Computed values

DFT (r2SCAN) run on Ba2 Pt1 Sn4 Zn3 [P-4m2, no. 115] finished: Fermi-level DOS including spin-orbit effects = 0.41 per eV per atom